DFT results

Q: What does DFT-PBE give for the point defect Al_i^{×} in rhombohedral MgInAlO4 [R3m] (28-atom supercell)?
A: The greatest distance moved by any host atom is 0.886 angstrom.

Q: What does DFT-PBEsol give for the point defect O_i^{×} in tetragonal FeNiB2 [I-4m2] (32-atom supercell)?
A: The greatest distance moved by any host atom is 0.314 angstrom.

Q: What does r²SCAN+D3(BJ) give for a neutral O interstitial in HfTiSe4 [P-3m1] (24-atom cell)?
A: The greatest distance moved by any host atom is 1.058 angstrom.

Q: What does DFT-PBEsol give for the point defect Li_i^{×} in monoclinic Ga2AlAs3 [Cm] (biaxially strained by -1% in the (001) plane, cell of 30 atoms)?
A: The greatest distance moved by any host atom is 0.062 angstrom.

Q: What does DFT-PBEsol give for the point defect V_O^{×} (4-fold site) in tetragonal HfZrNb2O8 [I-42m] (24-atom supercell)?
A: The greatest distance moved by any host atom is 0.419 angstrom.

Q: What does DFT-PBE give for the point defect Ge_i^{×} in monoclinic Si5GeN8 [Pm] (28-atom supercell)?
A: The greatest distance moved by any host atom is 0.244 angstrom.

Q: What does DFT (LDA) give for a neutral P interstitial in InBP2 [R3m] (28-atom cell)?
A: The greatest distance moved by any host atom is 1.768 angstrom.

Task: estimate the DFT-PBEsol result for a neutral H interstitial in Li3Sb [Fm-3m] (32-atom cell).
Answer: greatest distance moved by any host atom 0.420 angstrom

Task: estimate the DFT-PBEsol result for the point defect V_O^{×} in rhombohedral Sr2LaRuO6 [R-3] (30-atom supercell) (remark: not the ground state).
Answer: greatest distance moved by any host atom 1.224 angstrom

Task: estimate the DFT-PBEsol result for the point defect In_i^{×} in trigonal InGa2N3 [P3m1] (36-atom supercell).
Answer: greatest distance moved by any host atom 1.395 angstrom

Q: What does DFT-PBEsol give for the point defect Sc_i^{×} in monoclinic YScTa2O8 [P2] (24-atom supercell)?
A: The greatest distance moved by any host atom is 0.203 angstrom.

Task: estimate the DFT-PBE result for the point defect V_O^{×} (4-fold site) in orthorhombic Hf3TiO8 [Fmm2] (24-atom supercell).
Answer: greatest distance moved by any host atom 0.196 angstrom

Task: estimate the DFT-PBEsol result for a neutral O vacancy (next to 1 As) in Li6SbAsO8 [P2] (32-atom cell).
Answer: greatest distance moved by any host atom 0.386 angstrom

Task: estimate the DFT-PBE result for the point defect V_N^{×} (next to 1 Al) in monoclinic Y2Sc2AlN5 [Cm] (30-atom supercell).
Answer: greatest distance moved by any host atom 0.103 angstrom

Q: What does DFT-PBE give for the point defect N_i^{×} in B20 CoSi (32-atom supercell)?
A: The greatest distance moved by any host atom is 0.394 angstrom.

Q: What does DFT-PBEsol give for the point defect H_i^{×} in rhombohedral Cd2STe [R3m] (28-atom supercell)?
A: The greatest distance moved by any host atom is 0.926 angstrom.